* solute hydrogen at the asymmetric (10 -6 -4 1)/(8 -6 -2 -9) interface between two hcp ruthenium grains misoriented by 70°, lowest arrangement found, 7.94 solute atoms per nm²: r²SCAN (remark: not checked against measurements; the solute changed the boundary's structure; a lower structure may exist) average E_seg per solute atom with respect to the preferred site in bulk Ru, negative if bound -0.36 eV